According to r2SCAN+rVV10, the reaction Ti-O + NH3 → Ti-NH2 + H-O of one molecule with one Ti-O bond in SrTiO3 (amorphous) (at one 1.77 Å bond picked for a low transition state, with the attacked Ti bonded to 5 O, and the leaving O to 1 Ti and 3 Sr at angles of 91°, 100° and 147° to the bond, in the product) (remark: a learned potential made the glass; other bonds change too; the attacked bond doesn't fully break) has a distance between the attacked Ti and the leaving O of 2.19 Å, a distance from the molecule-derived N to the attacked Ti site of 2.28 Å, a distance between the N of the molecule and the transferred H of 1.94 Å and a distance between the leaving O and the transferred H of 0.97 Å.

According to TASK, an oxygen vacancy with Cl added, close to the interface between SiO2 and Si3N4 (distance from interface 1 into the amorphous Si3N4: 0.2 Å) (remark: one site in one model; a metastable level in HSE06; the same calculation in HSE06 missed its lab check) has a (+1/0) charge transition level above the a-Si3N4 VBM of 2.01 eV.

At the DFT (PBEsol) level, a 2D SnGeSeTe sheet with the SnS prototype structure, Ge and Se on the upper face and Sn and Te on the lower face (diagonal polar distortion, relaxed lattice parameters) (remark: not checked against measurements; the gap closes away from the polar form, so it's sensitive to the k-mesh) shows an energy difference ΔE relative to the polar phase of 30.06 meV per 4-atom cell.

According to harmonic transition-state theory on RPBE//rev-vdW-DF2, the NH3(a) + I(a) → NH2(a) + HI(a) step on the Si termination of HfSi(210) (axis lengths b < c < a) has a common logarithm of the rate constant of the back reaction in s⁻¹ per site, at 300 °C and unit coverages of 13.1.

According to DFT (r2SCAN), a defect pair of O-site S and Hf-site Sn (S_{O}–Sn_{Hf}) in monoclinic HfO2 (space group P2_1/c, #14) (C1-symmetric defect at the 3-fold O site, q = +4) has a mean separation of the defect's sulfur atom from 2 neighbouring oxygen atoms of 1.566 Å and a net spin magnetic moment of 0 μ_B.

According to r2SCAN+rVV10, Cl adsorbed on clean AlN(10-10), coverage 2.2 nm⁻² (periodic surface cell, 0.93 nm² in area) has a vacuum level shift relative to the unmodified surface, referenced to the electrostatic potential deep in the slab of 1.13 eV.

At the LDA on r2SCAN+rVV10 geometries level, a shorted capacitor of polar (Pca21) Hf0.5Zr0.5O2 (001) between Pt(110) electrodes (8 cation planes thick, ordered alloy, fcc Pt strained to fit the film, abrupt single-domain model, polarization counted from cubic fluorite) (remark: the same calculation in r2SCAN+rVV10 missed its lab check; the electrode is strained by up to 5.7%; an electrode reconstructed; includes any change in the interface's bonding) shows a change in electron Schottky barrier height on polarization reversal (P away from minus toward the electrode) of -0.80 eV.

According to rev-vdW-DF2, RuCp2 adsorbed on bare Rh(111) (molecular adsorbate, areal density 1.01 nm⁻²) (remark: the same calculation in r2SCAN+rVV10 missed its lab check; partly dissociated, with a bond stretched by over 18%; at best metastable, as a reacted form is lower in r2SCAN+rVV10) has an adsorption energy E_ads (negative = exothermic) of -2.00 eV.

According to optB88-vdW//rev-vdW-DF2, the iridium (100) surface with adsorbed C2H4 (slab area 1.19 × 10⁻¹⁴ cm² per cell) (remark: a forced packing, past saturation) has an average chemisorption or physisorption energy per adsorbate at 7.6 per nm², negative if bound of -0.73 eV.

At the r2SCAN+rVV10 level, an O vacancy with added 2 H near the interface of amorphous HfO2 on monolayer WS2 (1.1 Å into the amorphous HfO2 from interface 1) (remark: one site in one model; the defect moves or rebonds away from this site; a lower structure may be missing; the passivant doesn't stay bonded at the defect; not checked against measurements) shows a passivation energy with atoms taken from or released to H2 molecules, E_F at mid-gap of 1L WS2 (negative exothermic) of -0.87 eV.

At the PBEsol (partly with r2SCAN force constants) + T-matrix level, In-site Rh (Rh_{In}) in Ga1 In1 O4 Zn1 (space group R3m, #160) (ordered host, defect in charge state 0) (remark: not checked against measurements; the real, disordered material conducts heat much less well) shows a lowest resonance frequency of phonon scattering from scattering phase shifts, sharp and broad resonances alike of 3.9 THz.

According to ωB97M-V//ωB97X-D3(BJ), the gas-phase protolysis TaH3Cp2 + CH3OH → TaH2(CH3O)Cp2 + H2 has a quantum tunnelling correction factor at 100 °C from the Eckart model for the highest transition state of 1.5, a quantum tunnelling correction factor at 200 °C from the Eckart model for the highest transition state of 1.3, a quantum tunnelling correction factor at 300 °C from the Eckart model for the highest transition state of 1.2 and a quantum tunnelling correction factor at 400 °C from the Eckart model for the highest transition state of 1.1.